DFT results

1. orthorhombic LiBO₂ in No. 33: r2SCAN formation energy per atom -2.6 eV/atom [experiment: LiBO2 (monoclinic, P21/c): formation enthalpy = -1019.2 kJ/mol (298 K)]
2. CsTiCl4 in P4/mmm: r2SCAN+U+rVV10 formation energy per atom -2.0 eV/atom
3. hexagonal Ba₅Ga₅Sn in No. 187: r2SCAN formation energy per atom -0.6 eV/atom
4. orthorhombic PSCl₃ in No. 62: r2SCAN+D4 formation energy per atom -0.7 eV/atom
5. Sm2CrN3 in Immm, no spin: PBE formation energy per atom -1.1 eV/atom
6. monoclinic Na₂CdIrO₄ in No. 10: r2SCAN formation energy per atom -1.3 eV/atom
7. triclinic Hg₃CrO₆ in No. 2: r2SCAN+rVV10 formation energy per atom -1.0 eV/atom
8. Ba4HfSb2Se2S in R3m: HSE06 formation energy per atom -1.7 eV/atom
9. trigonal VTcCl₆ in No. 162: r2SCAN+U formation energy per atom -1.2 eV/atom
10. triclinic HS₂O₃Cl₃ in No. 1, non-spin-polarized: r2SCAN+D4 formation energy per atom -0.6 eV/atom
11. Y12Ni6In in Im-3: r2SCAN formation energy per atom -0.3 eV/atom
12. CaVO3 in P21/c: r2SCAN+U formation energy per atom -2.9 eV/atom